Calculated properties

With rev-vdW-DF2 with spin-orbit coupling, we obtain for a MoS2 multilayer with 3 layers ordered AbA, CaC, AbA from bottom to top (stacking listed bottom to top, anions in uppercase, symmetric dual-gate doping, electronic temperature 300 K, fixed atomic positions, step = top minus bottom vacuum potential, both extrapolated to the midplane between the outermost atoms) (remark: the same calculation in r2SCAN+rVV10 missed its lab check) a ΔV at ne = 3×10¹³ cm⁻² of 0.0 mV.

Calculations on dissociative attachment of an electron to an isolated BCl2(PH3) molecule to give atomic chlorine and the rearranged anion BCl(PH3)⁻ with ωB97M-V//ωB97X-D3(BJ) (remark: not checked against measurements) yield a thermochemical threshold at 0 K of 1.22 eV.

With harmonic transition-state theory on optB88-vdW//rev-vdW-DF2, we obtain for the reaction Ti(N(CH3)2)2Cl2* → Ti(CH3NCH2)(N(CH3)2)Cl2* + H* on Al-terminated γ-TiAl(110) (remark: the same calculation in rev-vdW-DF2 missed its lab check on barriers) a decadic logarithm of the forward rate coefficient in s⁻¹ at 200 °C of 0.0, a decadic logarithm of the forward rate coefficient in s⁻¹ at 300 °C of 2.3, a decadic logarithm of the forward rate coefficient in s⁻¹ at 400 °C of 4.0, a log₁₀(k_−1/s⁻¹), reverse step, per site with θ = 1 for each reacting adsorbate, T = 300 °C of 1.4 and a log10 of the reactive uptake coefficient per gas-surface collision at T = 300 °C of 0.0.

Calculations on a vacancy of P in zinc-blende InP (F-43m) (charge 0, spin 1/2, about D2d symmetry, nucleus: In with 4 P at 2.56 to 2.57 Å, 4.33 Å from the atom with the most spin, mean of 8 alike) with DD-PBE0 on HSE06 geometries (remark: this charge is never the stable one; a mean over unlike nuclei or directions) yield a local spin population from Voronoi analysis of 0.009 electrons.

With LAK on r2SCAN geometries, we obtain for an O atom (bonded to 2 In and 2 Zn; 2.84 Å from the defect) at an O vacancy (charge 0; the missing O was bonded to 1 In and 2 Ga; nearest metals Ga at 1.6 Å, In at 1.7 Å, Ga at 2.4 Å, Zn at 2.6 Å and In at 3.4 Å) in amorphous In-Ga-Zn oxide (In:Ga:Zn = 3:1:1) (remark: such values missed their lab check; a learned potential made the glass) a ¹⁷O quadrupole coupling constant (C_Q) of 2.71 MHz.

Calculations on rutile TiO2 with 1 Al for Ti and 1 Ta for Ti in 8 formula units (lowest arrangement found, (101) film clamped to the lattice of RuO2, space group P1) with r2SCAN+rVV10 (remark: not checked against measurements; for one orientation of the dopants) yield a greatest distance of any O atom from its ideal site of 0.08 Å.

Calculations on perovskite-phase SrTiO3 with 1 magnesium and 2 niobium co-substituted for titanium in every 4 formula units (stress-free P1 cell, most stable ordering found, pseudocubic frame with a ≤ b ≤ c) with PBEsol on r2SCAN+rVV10 geometries (remark: not checked against measurements) yield a mean O Born charge Z* parallel to a of -2.78 e, an average Born dynamical charge of O along b of -2.76 e and a mean cc component of the Born effective charge tensor of O of -2.77 e.

Calculations on a two-atom system of uncharged C and Br in free space (lowest state found, referenced to the free atoms) with scalar-relativistic LDA (remark: not checked against measurements) yield a pair interaction energy at an interatomic distance of 1.5 Å of -3.083 eV and a pair interaction energy at an interatomic distance of 1.6 Å of -4.156 eV.

Calculations on the reaction O-H* + Ru(EtCp)2 → O-Ru(EtCp)* + EtCpH (Ru(EtCp)2 = bis(ethylcyclopentadienyl)ruthenium) at a full inhibitor layer of trimethoxy(propyl)silane (bound by Si(nPr)(OMe)3 + H* → SiC5H13O2* + CH4O; 2.8 per nm²) on a-SiO2 (4.1 OH/nm²) (1.45 nm² slab cell, gas phase at 10 Pa) with transition-state theory on HSE06-D3(BJ)//r2SCAN+rVV10 (remark: not checked against measurements; from a constrained structure, not a true saddle; one patch of a glass that a learned potential made; the slab has a lower form; with estimated vibrations) yield a log10 of the first-order rate constant for reaction of the adsorbed species, in s⁻¹, at 250 °C of -57.1.

Calculations on Ni(111) slab with a PF3 adsorbate layer (surface cell area 0.85 nm²) with r2SCAN+rVV10//rev-vdW-DF2 (remark: not checked against measurements) yield an average adsorption energy per adsorbate at a coverage of 1.2 nm⁻² (negative if bound) of -1.75 eV, an average adsorption energy per adsorbate at a coverage of 2.4 nm⁻² (negative if bound) of -1.77 eV, an average adsorption energy per adsorbate at a coverage of 3.5 nm⁻² (negative if bound) of -1.79 eV, an average adsorption energy per adsorbate at a coverage of 4.7 nm⁻² (negative if bound) of -1.80 eV and an average adsorption energy per adsorbate at a coverage of 5.9 nm⁻² (negative if bound) of -1.42 eV.

With r2SCAN meta-GGA, we obtain for the (N_O + F_O) complex in ZnO (zinc monoxide) (in the q = 0 charge state) (remark: such values missed their lab check) an O 1s ΔBE (initial state, defective minus perfect crystal, 2-atom average at 2.8 Å from the defect center) of -0.01 eV, an O 1s EB(defective) − EB(pristine) in the initial-state picture for an atom 3.9 Å from the defect centre of 0.14 eV, an O 1s EB(defective) − EB(pristine) in the initial-state picture for an atom 4.3 Å from the defect centre of 0.19 eV and an O 1s ΔBE (initial state, defective minus perfect crystal, 2-atom average at 4.6 Å from the defect center) of 0.19 eV.

Calculations on polar orthorhombic (Pca21) Hf0.5Zr0.5O2 with Y on 12.5% of the cation sites and Nb on 12.5% of the cation sites (stress-free, one quasi-random Hf12Zr12Y4Nb4O64 cell, uniform polarization reversal with the polar and spacer layers swapping roles) with r2SCAN meta-GGA (remark: the same calculation in r2SCAN+rVV10 missed its lab check; another path to the same state is lower; real films switch at far lower fields) yield an Ec,int from the path's maximum slope, forward direction of 8.4 MV/cm and an intrinsic coercive field from the maximum slope of the switching path, backward of 9.7 MV/cm.